Computed values

* HfZr$_5$In$_6$ (Immm), (001) slab, 19.8 Å slab: HISS density of states within about 0.2 eV of the Fermi level 0.514 states/eV per atom
* RuCo$_4$Ni$_3$ (Pmm2), (110) slab, 4.1 Å slab: DFT (r2SCAN) density of states within about 0.2 eV of the Fermi level 0.853 states/eV per atom, spin polarisation near the Fermi level -56.12 %, largest spin moment on one atom 2.120 μB
* Ti$_6$Al$_2$C (Fm$\bar{3}$m), (111) slab, 14.1 Å slab: BEEF-vdW density of states within about 0.2 eV of the Fermi level 1.358 states/eV per atom, spin polarisation near the Fermi level 5.90 %, largest spin moment on one atom 0.475 μB
* CaPdPtGe2 (I-4m2), (100) surface, 8.6 Å film: MGGAC density of states within about 0.2 eV of the Fermi level 0.481 states/eV per atom
* Y$_3$Pd$_2$Ga$_3$Ge (P$\bar{6}$2m), (10$\bar{1}$0) slab, 6.4 Å slab: SCAN+rVV10 density of states within about 0.2 eV of the Fermi level 0.613 states/eV per atom
* Ti$_4$CuAl$_3$ (R3m), (11$\bar{2}$0) slab, 5.7 Å slab: HSE03 (remark: doubtful: the cells may differ in a second way, such as a distortion that only some of them made, so their differences needn't come from the stated change) density of states within about 0.2 eV of the Fermi level 0.532 states/eV per atom
* Zr$_2$Ge (I4/mcm), (101) slab, 10.4 Å slab: DFT (r2SCAN) density of states within about 0.2 eV of the Fermi level 0.698 states/eV per atom
* Y$_2$RhSi$_2$, (100) film, film thickness ~13 Å, plane indexed on the ordered lattice: DFT-PBEsol density of states within about 0.2 eV of the Fermi level 0.684 states/eV per atom